Crystal  System  Functional  Remark  Result
O vacancy near the nitrided SiO$_{2}$/4H-SiC interface (polar faces)  0.6 Å into the amorphous SiO2 from interface 2, the C face, (000-1), of 4H-SiC against nitrided SiO2, total charge 0, reaction: Si-C + H2O → Si-OH + H-C  DFT-HSE06  one path at one site in one model; an end point may not be fully relaxed; may include a change elsewhere in the stack; the path dips below its start; not checked against measurements  E$_{IS}$ − E(site⁰) − E(H$_{2}$O, gas) 0.70 eV
regular La–O bond near the interface between amorphous SiO$_{2}$ and amorphous La$_{2}$O$_{3}$ on top of it  0.1 Å into the amorphous SiO2 from interface 1, total charge 0, reaction: La-O + H2O → La-OH + H-O  HISS  one path at one site in one model; the bonds that change differ from those named; not checked against measurements  E$_{IS}$ − E(site⁰) − E(H$_{2}$O, gas) -0.61 eV; E$_{TS}$ relative to neutral site + H$_{2}$O(g) 2.28 eV; final-state energy, E$_{FS}$, with the bare neutral site and H$_{2}$O in the gas phase as the energy zero 2.08 eV